First-principles data

| compound | space group | theory | remark | result |
|---|---|---|---|---|
| orthorhombic Cu₂HgSnSe₄ | Pmn2₁ | r2SCAN+rVV10 | - | elastic stiffness C11 92.0 GPa; elastic stiffness C12 52.4 GPa; elastic stiffness C13 41.4 GPa; elastic stiffness C22 90.9 GPa; elastic stiffness C23 39.8 GPa; elastic stiffness C33 114 GPa |
| orthorhombic LiSr₃As₂H | Pnma | DFT-r2SCAN | - | elastic stiffness C11 92.5 GPa; elastic stiffness C12 21.9 GPa; elastic stiffness C13 20.2 GPa; elastic stiffness C22 91.6 GPa; elastic stiffness C23 22.4 GPa; elastic stiffness C33 66.8 GPa |
| rhombohedral Mg₄Rh₂AgAu | R-3m | DFT-r2SCAN | elastically unstable | elastic stiffness C11 171 GPa; elastic stiffness C12 86.0 GPa; elastic stiffness C13 58.5 GPa; elastic stiffness C33 198 GPa; elastic stiffness C44 15.4 GPa; elastic stiffness C14 -38.2 GPa |
| orthorhombic Mn₄Pd₅Cu | Pmmm | DFT-r2SCAN | - | elastic stiffness C11 230 GPa; elastic stiffness C12 131 GPa; elastic stiffness C13 68.6 GPa; elastic stiffness C22 202 GPa; elastic stiffness C23 131 GPa; elastic stiffness C33 238 GPa |